| compound | symmetry | system | method | remark | result |
|---|---|---|---|---|---|
| Zr₂MoCu | Fm3̄m, no. 225 | neutral missing zirconium atom (V_Zr), supercell of 32 atoms | PBEsol | - | density of states within about 0.4 eV of the Fermi energy 0.740 states/eV per atom |
| Ca₂Au₄InAl₃ | P4̄m2, no. 115 | neutral missing aluminum atom (V_Al) (5-fold site), supercell of 30 atoms | HSE06 | - | density of states within about 0.4 eV of the Fermi energy 0.355 states/eV per atom |
| Fe₂Si | P3̄m1, no. 164 | chromium on the iron site (Cr_Fe) (next to 3 Fe and 5 Si), 1 of 24 replaced | r2SCAN | doubtful | density of states within about 0.4 eV of the Fermi energy 0.450 states/eV per atom; spin polarisation in the vicinity of the Fermi level 41.22 %; total spin magnetic moment of the cell 22.05 μ_B; largest atomic spin magnetic moment 2.781 μ_B |
| 1T-NbTe₂ | - | titanium on the niobium site (Ti_Nb), 1 of 9 replaced | r2SCAN+D3(BJ) | - | density of states within about 0.4 eV of the Fermi energy 0.575 states/eV per atom |
| WC-type WN | - | zirconium on the tungsten site (Zr_W), 1 of 18 replaced | HSE12s | doubtful: the cell isn't fully relaxed | density of states within about 0.4 eV of the Fermi energy 0.408 states/eV per atom |
| Ti₆TaAlC₄ | P6̄m2, no. 187 | neutral titanium-on-tantalum antisite defect (Ti_Ta), supercell of 48 atoms | r2SCAN | - | density of states within about 0.4 eV of the Fermi energy 0.447 states/eV per atom |
| La2Au3ZnGa4 | P-4m2 | - | HSE06 | - | density of states within about 0.4 eV of the Fermi energy 0.365 states/eV per atom |
| Hf₃CN₂ | P4/mmm, no. 123 | neutral missing nitrogen atom (V_N) (site 3 of 3), supercell of 48 atoms | r2SCAN | - | density of states within about 0.4 eV of the Fermi energy 0.231 states/eV per atom |
| ZrTi₃Zn₈ | P3m1, no. 156 | neutral missing titanium atom (V_Ti) (next to 4 Ti and 12 Zn), supercell of 36 atoms | HSE06 | - | density of states within about 0.4 eV of the Fermi energy 0.353 states/eV per atom; spin polarisation in the vicinity of the Fermi level -5.67 %; total spin magnetic moment of the cell 14.9 μ_B; largest atomic spin magnetic moment 1.579 μ_B |
| La2Au3AgAl4 | P-4m2 | neutral Al vacancy (site 1 of 3), 30-atom cell | PBEsol | - | density of states within about 0.4 eV of the Fermi energy 0.605 states/eV per atom |
| TaW₄Mo₃ | Pmmm, no. 47 | - | SOGGA | - | density of states within about 0.4 eV of the Fermi energy 0.454 states/eV per atom |
| CoAl₅ | I4/mcm, no. 140 | - | r2SCAN+rVV10 | - | density of states within about 0.4 eV of the Fermi energy 0.286 states/eV per atom |
| YIrAl4Si2 | P4/mmm | Ge substituting for Al, 1 in 16 | LDA | - | density of states within about 0.4 eV of the Fermi energy 0.312 states/eV per atom |
| BaPt4In | F-43m | neutral Ba vacancy, 24-atom cell | rMS-RPBEl | - | density of states within about 0.4 eV of the Fermi energy 0.634 states/eV per atom |
| Ba₃UFeSe₆ | R3̄c, no. 167 | - | r2SCAN | not the ground state | density of states within about 0.4 eV of the Fermi energy 0.314 states/eV per atom; spin polarisation in the vicinity of the Fermi level 66.05 %; largest atomic spin magnetic moment 3.454 μ_B |
| La₂Pd₄AgSi₃ | P4̄m2, no. 115 | aluminum on the silicon site (Al_Si) (4-fold site), 1 of 12 replaced | PBEsol | - | density of states within about 0.4 eV of the Fermi energy 0.597 states/eV per atom |
| WCrB | Pnma, no. 62 | - | HSE12 | - | density of states within about 0.4 eV of the Fermi energy 0.389 states/eV per atom |
| Mg₅Y | R32, no. 155 | neutral magnesium-on-yttrium antisite defect (Mg_Y), supercell of 24 atoms | r2SCAN | - | density of states within about 0.4 eV of the Fermi energy 0.550 states/eV per atom |
| Ti2C | P-3m1 | neutral Ti interstitial, 27-atom cell | HISS | - | density of states within about 0.4 eV of the Fermi energy 0.551 states/eV per atom |
| W₂Mo₄C₅Si | P3m1, no. 156 | vanadium on the tungsten site (6-fold site), doped with 16.7% vanadium | LDA | - | density of states within about 0.4 eV of the Fermi energy 0.376 states/eV per atom |
| Mg₆ZnAl | P6̄m2, no. 187 | - | HSE03 | - | density of states within about 0.4 eV of the Fermi energy 0.338 states/eV per atom |
| Ca₂CuO₃ | Immm, no. 71 | selenium on the copper site (Se_Cu), 1 of 5 replaced | HISS | - | density of states within about 0.4 eV of the Fermi energy 0.056 states/eV per atom |
| SrMg₆Sn₂ | P4/mmm, no. 123 | bismuth on the tin site (Bi_Sn), 1 of 8 replaced | LDA | doubtful | density of states within about 0.4 eV of the Fermi energy 0.379 states/eV per atom |
| Sn3SiGe4 | Amm2 | - | LDA | - | density of states within about 0.4 eV of the Fermi energy 0.099 states/eV per atom |